Simulation summary

am-InGaZnO4, Zn atom (bonded to 3 O and 1 H; to 4 O without the defect; 1.71 Å from the defect) at an O vacancy holding one H (charge +1; as H on metal; the missing O was bonded to 1 Ga and 3 Zn; nearest metals Zn at 1.8 Å, Zn at 1.9 Å, Zn at 2.6 Å, Ga at 3.0 Å and In at 3.4 Å)
functional: LAK on r2SCAN geometries
remark: such values missed their lab check; a learned potential made the glass; the sign means little, as η is near 1
quadrupole coupling C_Q of ⁶⁷Zn: 14.8 MHz